DFT results

| compound | space group | functional | remark | mixing enthalpy with respect to P-421m WO3 and P-421m MoO3 [meV atom⁻¹] |
|---|---|---|---|---|
| MoW3O12 | Cm | PET-MAD-S 1.6 (machine-learned potential) | doubtful: the cell and its end members may not have kept one structure | 3.274 |